DFT results

At the r²SCAN+rVV10 level, amorphous Zr–Y–O–N (21.5 at.% Zr, 16.2 at.% Y, 52.3 at.% O and 10 at.% N) (remark: a learned potential made the glass) shows a mass per unit volume of 5.377 g/cm^3, an elastic modulus (E) of 129.307 GPa, an average coordination number of the cations of 6.227, an average bond distance of 2.216 angstrom and a formation energy relative to the pure elements of -3.387 eV per atom.
According to a learned potential, amorphous Si–Ta–O (27.3 at.% Si, 5.2 at.% Ta and 67.5 at.% O) has a density (d) of 2.954 g/cm^3, an atomic number density ρ0 of 63.848 atoms/nm³ and an average coordination number of the cations of 4.178.
At the r²SCAN+rVV10 level, amorphous Ta–Si–Ga–O (21.3 at.% Ta, 7.2 at.% Si, 1.5 at.% Ga and 70 at.% O) (remark: a learned potential made the glass) shows a volumetric mass density of 6.10 g/cm^3.
At the r²SCAN+rVV10 level, amorphous Hf–Ti–O (22.3 at.% Hf, 11 at.% Ti and 66.7 at.% O) (remark: a learned potential made the glass) shows a mass per unit volume of 7.797 g/cm^3, an elastic modulus (E) of 145.887 GPa, an average coordination number of the cations of 6.235, an average bond distance of 2.060 angstrom and a formation energy relative to the pure elements of -3.588 eV per atom.